DFT results

Task: estimate the r2SCAN result for LaNiTeO6 (space group C2).
Answer: calculated band gap 0.78 eV

Q: What does r2SCAN give for Tm$_2$NpO$_6$ (space group P4$_2$/mnm) (remark: 4f levels left out)?
A: The calculated band gap is 2.09 eV.

Task: estimate the G0W0 with spin-orbit coupling result for ZnRe$_2$O$_8$ (space group P-3m1).
Answer: calculated band gap 6.79 eV

Task: estimate the HSE06 result for Mg$_2$AlSbN$_4$ (space group Pmn2$_1$).
Answer: calculated band gap 3.15 eV

Task: estimate the r2SCANh result for CsBiMgSe$_3$ (space group Cmcm).
Answer: calculated band gap 1.70 eV

Q: What does HSE06 give for ZnAl$_2$Te$_4$ (space group I-4)?
A: The calculated band gap is 2.53 eV.

Task: estimate the HSE06 result for Cd$_4$Se$_3$S (space group Pmn2$_1$).
Answer: calculated band gap 1.72 eV

Q: What does HSE06 give for SrAu2GeSe4 (space group I222)?
A: The calculated band gap is 1.14 eV.

Task: estimate the DD-r2SCANH result for Ca$_4$SiN$_4$ (space group P2$_1$/c).
Answer: calculated band gap 3.01 eV

Task: estimate the HSE06 result for BaCaTi$_2$O$_6$ (space group Pmm2).
Answer: calculated band gap 3.55 eV

Q: What does HSE06 give for Cs$_3$CaEu$_4$Mo$_8$O$_{32}$ (space group P1)?
A: The calculated band gap is 0.00 eV.

Task: estimate the HSE06 result for Ba$_2$Ho(BO$_3$)$_2$Cl (space group P2$_1$/m) (remark: 4f levels left out).
Answer: calculated band gap 5.87 eV

Task: estimate the HSE06 result for Ba$_3$Ta$_2$O$_8$ (space group I4$_1$/a).
Answer: calculated band gap 5.49 eV

Q: What does HSE06 give for Sr$_3$AlAs$_3$ (space group Cmce)?
A: The calculated band gap is 1.59 eV.

Task: estimate the HSE06 result for Bi$_4$HgSe$_7$ (space group C2/m).
Answer: calculated band gap 1.05 eV

Task: estimate the r2SCAN result for Sc$_2$AgTe (space group Cmcm).
Answer: calculated band gap 0.00 eV